First-principles data

Ag8In2Ga3 (P2/m) by r²SCAN -> theoretical band gap 0.00 eV
CaPu2B10O19 (C2, no. 5) by HSE -> theoretical band gap 3.63 eV
Tl2InBr5 (I4mm) by HSE -> theoretical band gap 3.55 eV
Rb2(OH)Br (P21/m) by HSE -> theoretical band gap 5.05 eV
CrMn2Pt (P4/mmm) by r²SCAN -> theoretical band gap 0.00 eV
Rb3TlIn2O6 (C2/m, no. 12) by HSE -> theoretical band gap 2.84 eV
CsGeBrF2 (P21/m) by HSE -> theoretical band gap 4.60 eV
Ba6Sc2Al4O15 (P2/c, no. 13) by r²SCAN -> theoretical band gap 4.37 eV
Zn3MoN4 (Pmn21) by GW (G₀W₀@r2SCAN) -> theoretical band gap 3.33 eV
Tl3MnBr5 (I4/mcm, no. 140) by r2SCAN+U+rVV10 -> theoretical band gap 3.13 eV
Tl3TiSb3S8 (R-3m, no. 166) by HSE -> theoretical band gap 0.68 eV
Ca3CoNb2O9 (P21/c) by HSE -> theoretical band gap 3.68 eV
CuFeCr4Se8 (F-43m, no. 216) by HSE -> theoretical band gap 0.59 eV
PdInTiTe3 (P21/m, no. 11) by HSE -> theoretical band gap 0.00 eV
Mg(VO)2(PO4)2 (C2, no. 5) by r2SCAN+U -> theoretical band gap 1.95 eV
Ag3NbSe2S2 (Cmm2, no. 35) by HSE -> theoretical band gap 2.28 eV
V4Rh3Pt (Pmma) by r²SCAN -> theoretical band gap 0.00 eV
CsK2Sb2Br9 (P-3m1) by HSE -> theoretical band gap 2.28 eV
LaCu(SO4)2 (P-3m1, no. 164) by HSE -> theoretical band gap 3.99 eV
C18H12Br2N2Pd (P-1) by HSE -> theoretical band gap 2.53 eV
SrSe (R3m, no. 160) by HSE -> theoretical band gap 3.18 eV [experiment: SrSe (NaCl type, Fm-3m): band gap = 3.81 eV (single crystal, 2 K, indirect, X conduction band to Γ valence band)]
CaCuN (C2/c, no. 15) by HSE -> theoretical band gap 1.51 eV
NiRhAuSn (F-43m, no. 216) by HSE -> theoretical band gap 0.00 eV
C10H7Br3N2O (P-1, no. 2) by HSE -> theoretical band gap 3.01 eV
(NH4)2NaVF6 (C2/m, no. 12) by HSE -> theoretical band gap 3.61 eV
C13H11CdCl2NO5 (P21, no. 4) by r2SCAN+rVV10 -> theoretical band gap 3.24 eV
Li4GdTcO6 (C2) by HSE -> theoretical band gap 1.88 eV
Pt2GeSi (P21/m) by r²SCAN -> theoretical band gap 0.00 eV
HfN (P63/mmc, no. 194) by r²SCAN -> theoretical band gap 0.00 eV [experiment: HfN (Fm-3m): band gap = 0 eV (a metal, no gap)]
NaCa2C3H (P4/mbm, no. 127) by HSE -> theoretical band gap 2.07 eV
SrVAsO6 (P-31c, no. 163) by HSE -> theoretical band gap 3.15 eV
Na2SmSbS4 (P2/m, no. 10) by HSE (remark: 4f levels left out) -> theoretical band gap 2.00 eV